DFT-HSE06 gives Cs<sub>5</sub>GeSbAs<sub>2</sub> (Pnma, orthorhombic) a computed bandgap energy of 0.9 eV.

DFT-HSE06 gives BaCO3 (Pmmn) a computed bandgap energy of 6.5 eV.

DFT-HSE06 predicts that ordered KAs<sub>0.5</sub>P<sub>0.5</sub> (P2<sub>1</sub>2<sub>1</sub>2<sub>1</sub>, orthorhombic) has a computed bandgap energy of 1.5 eV.

G0W0 with spin-orbit coupling gives MgZn<sub>4</sub>Be<sub>3</sub>Te<sub>8</sub> (P1, triclinic) a computed bandgap energy of 3.1 eV.

DFT-r2SCAN predicts that Ti<sub>4</sub>Ag<sub>3</sub> (I4/mmm, tetragonal) has a computed bandgap energy of 0.0 eV.

DFT-r2SCAN predicts that Er<sub>2</sub>Hg<sub>3</sub>Ga (P3m1, trigonal) (remark: 4f levels left out) has a computed bandgap energy of 0.0 eV.

G0W0 with spin-orbit coupling predicts that Cs<sub>3</sub>AgAl<sub>4</sub>O<sub>8</sub> (P-1, triclinic) has a computed bandgap energy of 5.6 eV.

HSEsol gives LiCaBr<sub>3</sub>Cl<sub>2</sub> (Pnma, orthorhombic) a computed bandgap energy of 2.9 eV.

r²SCANh gives Tl<sub>2</sub>NiMnO<sub>6</sub> (P2<sub>1</sub>/c, monoclinic) a computed bandgap energy of 1.4 eV.

DFT-r2SCAN predicts that Sr2Ti2O5 (P42/mmc) has a computed bandgap energy of 0.0 eV.

r²SCANh predicts that CaGa4O7 (C2/c) has a computed bandgap energy of 4.3 eV.

DFT-HSE06 gives MnPt<sub>3</sub>O<sub>8</sub> (P2/m, monoclinic) a computed bandgap energy of 1.0 eV.

DFT-r2SCAN predicts that Ca<sub>3</sub>Sc<sub>2</sub>S<sub>5</sub> (R-3m, rhombohedral) has a computed bandgap energy of 0.0 eV.

DFT-HSE06 predicts that WRe9Ru2Os3 (P-62m) has a computed bandgap energy of 0.0 eV.

DFT-HSE06 gives SF<sub>4</sub> (Fdd2, orthorhombic) a computed bandgap energy of 6.6 eV.

DFT-r2SCAN gives Sr<sub>4</sub>La<sub>5</sub>C<sub>18</sub> (P4/mmm, tetragonal) a computed bandgap energy of 0.0 eV.

DFT-HSE06 predicts that Ba<sub>12</sub>Hf<sub>6</sub>Zr<sub>5</sub>TiO<sub>36</sub> (C2/m, monoclinic) has a computed bandgap energy of 4.5 eV.

DFT-HSE06 predicts that ordered MgTe<sub>0.8</sub>Se<sub>0.2</sub> (P3m1, trigonal) has a computed bandgap energy of 2.7 eV.

DFT-HSE06 gives KIn<sub>2</sub>PTe<sub>2</sub> (P-4m2, tetragonal) a computed bandgap energy of 1.2 eV.

DD-r²SCANH with spin-orbit coupling predicts that Tl<sub>2</sub>SeO<sub>3</sub> (P-3, trigonal) has a computed bandgap energy of 3.6 eV.

DFT-HSE06 predicts that WSi12As6 (R-3) has a computed bandgap energy of 0.1 eV.

DFT-HSE06 gives CaAl<sub>2</sub>GeO<sub>6</sub> (P2<sub>1</sub>/c, monoclinic) a computed bandgap energy of 5.6 eV.

DFT-HSE06 gives B<sub>2</sub>AsP (I-42d, tetragonal) a computed bandgap energy of 1.9 eV.

DFT-r2SCAN predicts that TlCu3S2 (P21/c) has a computed bandgap energy of 0.6 eV.